r²SCAN run on CaNaSi4 (space group R-3m) finished: magnetic moment per atom = 0.00 μ_B/atom
r2SCAN with independent particles and HSE06's gap, where absorption reaches 1 per μm run on ordered BaHf0.25Ti0.75O3 (space group I4mm) (remark: by direct transitions alone, 0.34 eV above the indirect gap) finished: optical absorption edge taken at α = 1 μm⁻¹ = 3.98 eV
r²SCAN run on ordered ZnZr0.9375Ti0.0625N2 (space group P3m1) finished: shear modulus μ = 87 GPa, Young's modulus = 228 GPa
r²SCAN run on Al19Ga5Fe7 (space group Pm) finished: lattice thermal conductivity along the a axis at room temperature from the Boltzmann transport equation with r2SCAN = 1.27 W/m-K, κ_L along b at room temperature (r2SCAN, phonon BTE) = 1.28 W/m-K, r2SCAN BTE lattice thermal conductivity along c at room temperature = 1.28 W/m-K, Λ at κ_cum/κ_L = 0.5 (r2SCAN phonon BTE, 300 K) = 1.5 nm, κ_L (avg., isotopically pure, 300 K, r2SCAN-BTE) = 1.28 W/m-K, 4ph scattering rate Γ_4ph normalised by the total rate for heat-carrying modes at room temperature (BTE with r2SCAN force constants) = 16.4 %